Calculated properties

| Formula | System | Method | Si-O Wiberg bond order (bond to the leaving group) | Intrinsic atomic orbital charge on the central Si [e] | Intrinsic atomic orbital charge on the leaving O [e] |
|---|---|---|---|---|---|
| the third transition state in the aqueous cleavage of the Si-O bond of Si(CH2NH2)(OH)2-OSiH3 (a cluster model of a low-k film or a silane's monolayer) by HF with H3O⁺ | 3 further explicit waters, etchant at 1 mol/L, its parts already together, associative path; at this point: Si-O breaks | ωB97M-V/SMD//B3LYP-D4 | 0.21 | 1.86 | -0.88 |
| first intermediate in the aqueous cleavage of the Si-O bond of Si(OSiH3)F2-OSiH3 (a cluster model of SiO2) by HF2⁻ with NH4⁺ | 3 further explicit waters, etchant at 1 mol/L, its parts already together, associative path; at this point: adduct | ωB97M-V/SMD//B3LYP-D4 | 0.66 | 1.99 | -1.00 |